Calculated properties

cubic CrZn$_6$ (Fm$\bar{3}$m) was studied in r2SCAN (remark: metallic, and in good metals electrons carry most of the heat), where its B/G equals 1.69, its speed of longitudinal sound waves equals 4.65 km s⁻¹, its transverse wave speed c$_T$ equals 2.68 km s⁻¹, its average sound velocity equals 2.97 km s⁻¹, its Debye temperature equals 357 K and its minimum lattice contribution to the thermal conductivity equals 0.90 W/(m·K).

Within r2SCAN, tetragonal Ag$_4$AlIn$_3$Sr$_2$ (P$\bar{4}$m2) is found to have a bulk modulus of 56 GPa.

Within r2SCAN, MgZrRh2 (P4/mmm) is found to have an ε$_2$ at 3 eV excluding the intraband (Drude) term of 11 and an ε$_2$ at 5 eV excluding the intraband (Drude) term of 13.

Within r2SCAN, orthorhombic La$_2$N$_5$NbTa (Cmc2$_1$) is found to have a Drude plasma energy ħΩ_p of 1.88 eV, a root-mean-square Fermi velocity of 2.50 ×10⁵ m/s, a resistivity–mean free path product (ρλ) of 38.1 ×10⁻¹⁶ Ω m², a minimum unscreened plasma frequency of 1.45 eV, a largest principal plasma frequency of 2.30 eV and a ρλ product along the best axis of 23.5 ×10⁻¹⁶ Ω m².